Computed values

Compound, Case, Method, Remark, "Mean ICOHP per Br–Ge bond, added Br with 1 Ge neighbours [eV]", "Mean BO(Br–Ge) by ICOBI, added Br bonded to 1 Ge"
"2×1-reconstructed Si₀.₅Ge₀.₅(100) surface, one H per dimer atom, after 6.5 H per square nanometre are replaced by Br", 1.23 nm² cell, r²SCAN+rVV10, from a provisional projection; one random arrangement of the alloy, -5.82, 0.92